Simulation summary

| Crystal | Space group | Method | Result |
|---|---|---|---|
| tetragonal Li₄HfS₄ | I4̄2m | r2SCAN | CBM effective mass 0.72 mₑ |
| orthorhombic SrBiAgSe₃ | Cmcm | r2SCAN | lowest zone-center optical phonon frequency (negative if imaginary) 15.69 1/cm |
| tetragonal CuHg₂AlSe₄ | I4̄ | optB88-vdW | computed energy gap 0.00 eV |
| monoclinic SnGe₂Si₂ | Cm | r2SCAN | a-axis length 13.49 Å; b-axis lattice constant 4.057 Å; unit cell dimension c 9.973 Å; mass per unit volume 4.466 g/cm3; average nearest-neighbour interatomic distance 2.444 Å; angle between the a and c axes of the conventional cell 119.3 degrees |